Computed values

Q: What does HSE06 ΔSCF on r2SCAN+rVV10 geometries give for a C atom (in C8H24N4Ta; bonded to 3 H and N; one of 8 alike) of the adsorbed product of the step Ta(NMe2)5 → Ta(NMe2)4* + NMe2* on p(2×2) asymmetric-dimer reconstruction of clean Ge(100) (0.78 nm⁻² coverage) (remark: its lab check passed, but had no case like this; the product may have lower forms)?
A: The C 1s BE (vs. E_vac of the adsorbate-free surface, one-point calibration to experiment) is 290.80 eV.

Task: estimate the RPBE ΔSCF on r2SCAN+rVV10 geometries result for a C atom (bonded to 2 H, N and C; one of 2 alike) of intact adsorbed SiH3(NEt2) on bare Mo(110) surface (0.89 nm⁻² coverage) (remark: its lab check passed, but had no case like this; at best metastable, as a reacted form is lower).
Answer: binding energy of the C 1s photoemission line (zero at the Fermi level, calibrated using one measured line) 285.50 eV

Q: What does PBEsol ΔSCF on r2SCAN+rVV10 geometries give for a C atom (bonded to 3 H and Si; one of 3 alike) of intact adsorbed SiHMe3 on surface-fluorinated (-111)-oriented monoclinic HfO2 (fluorine areal density 18.3 nm⁻²) (0.76 nm⁻² coverage) (remark: its lab check passed, but had no case like this; the surface is metastable, as it has a lower form; a bond of the surface opens)?
A: The C 1s BE (vs. E_vac of the adsorbate-free surface, one-point calibration to experiment) is 289.82 eV.

Q: What does PBEsol ΔSCF on r2SCAN+rVV10 geometries give for a C atom (bonded to 3 H and Al; one of 2 alike) of intact adsorbed AlMe2Cl on β-Si3N4(0001) with 6.0 F and 6.0 NH per nm² (0.67 nm⁻² coverage) (remark: its lab check passed, but had no case like this)?
A: The C 1s BE (vs. E_vac of the adsorbate-free surface, one-point calibration to experiment) is 288.56 eV.

Task: estimate the PBEsol ΔSCF on r2SCAN+rVV10 geometries result for a C atom (in C11H19O2Ti; bonded to 3 H and O) of the adsorbed product of the step O-Ti(C5Me5)(OMe)2* + H2O → O-Ti(C5Me5)(OH)(OMe)* + MeOH (earlier: Ti(C5Me5)(OMe)3 binds at O-H and loses OMe as MeOH) on hydroxylated anatase TiO2(001), with 4.7 terminal OH per nm² (coverage 0.78 per nm²) (remark: its lab check passed, but had no case like this; the real surface's full reconstruction is left out; the product may have lower forms).
Answer: C 1s BE (vs. E_vac of the adsorbate-free surface, one-point calibration to experiment) 291.66 eV

Task: estimate the PBEsol ΔSCF on r2SCAN+rVV10 geometries result for a C atom (in C6H15InN; bonded to 3 H and In) of the adsorbed product of the step O-H* + InMe2(dmp) → O-InMe(dmp)* + CH4 (dmp = 3-dimethylaminopropyl) on hydroxylated wurtzite ZnO(0001) (5.6 bridging OH/nm²) (0.92 nm⁻² coverage) (remark: its lab check passed, but had no case like this; the slab has an unscreened polarization field; the slab's own field lowers the top's lines by roughly 0.2 eV against the substrate's; the product may have lower forms).
Answer: C 1s BE (vs. E_vac of the adsorbate-free surface, one-point calibration to experiment) 287.27 eV

Task: estimate the PBEsol ΔSCF on r2SCAN+rVV10 geometries result for a C atom (in C8H24N4O3Ta; bonded to 2 H, N and O) of the adsorbed product of the step O-Ta(NMe2)4* + O3 → O-Ta(NMe2)3(NMeCH2-OOOH)* (earlier: Ta(NMe2)5 binds at O-H and loses NMe2 as HNMe2) on α-cristobalite SiO2 (101) with silanol number αOH = 4.9 nm⁻² (single silanols) (0.61 nm⁻² coverage) (remark: its lab check passed, but had no case like this; the product may have lower forms).
Answer: C 1s BE (vs. E_vac of the adsorbate-free surface, one-point calibration to experiment) 292.13 eV

Q: What does r2SCAN ΔSCF on r2SCAN+rVV10 geometries give for a C atom (in C10H24N3W; bonded to N and 3 C; one of 2 alike) of the adsorbed product of the step O-H* + W(NtBu)2(NMe2)2 → O-W(NtBu)2(NMe2)* + HNMe2 on hydroxylated (0001) surface of α-Al2O3 with a bridging OH density of 15.3 nm⁻² (0.73 nm⁻² coverage) (remark: its lab check passed, but had no case like this; the product may have lower forms)?
A: The C 1s BE (vs. E_vac of the adsorbate-free surface, one-point calibration to experiment) is 289.69 eV.

Q: What does PBEsol ΔSCF on r2SCAN+rVV10 geometries give for a C atom (in C2H5; bonded to 2 H and C, and to Si of the surface) of reacted AlEt3 (split into C4H10AlF (with F from the slab, on F) and C2H5 (on Si)) on Si(100)-(2×1), with one F on each dimer atom (coverage 0.85 per nm²) (remark: its lab check passed, but had no case like this; other products may be lower)?
A: The C 1s BE (vs. E_vac of the adsorbate-free surface, one-point calibration to experiment) is 289.94 eV.

Q: What does r2SCAN ΔSCF on r2SCAN+rVV10 geometries give for a C atom (bonded to 3 H and N; one of 8 alike) of intact adsorbed Zr(NMe2)4 on pristine C54 TiSi2(001) (0.64 nm⁻² coverage) (remark: its lab check passed, but had no case like this; the thin slab distorts; the surface is metastable, as it has a lower form; a bond of the surface opens)?
A: The binding energy of the C 1s photoemission line (zero at the Fermi level, calibrated using one measured line) is 285.92 eV.

Task: estimate the PBEsol ΔSCF on r2SCAN+rVV10 geometries result for a C atom (bonded to O, and to 3 Co of the surface) of intact adsorbed CO on bare Co(0001) surface (1.19 nm⁻² coverage).
Answer: binding energy of the C 1s photoemission line (zero at the Fermi level, calibrated using one measured line) 285.32 eV

Q: What does HSE06 ΔSCF on r2SCAN+rVV10 geometries give for a C atom (in C9H17N2Zr; bonded to H, 2 C and Zr; one of 5 alike) of the adsorbed product of the step O-H* + ZrCp(NMe2)3 → O-Zr(C5H5)(NMe2)2* + HNMe2 on Ta2O5 (amorphous, 4.7 surface OH per nm²) (0.79 nm⁻² coverage) (remark: its lab check passed, but had no case like this; one small patch, and a learned potential made the glass; the surface is metastable, as it has a lower form; the product may have lower forms)?
A: The C 1s BE (vs. E_vac of the adsorbate-free surface, one-point calibration to experiment) is 289.71 eV.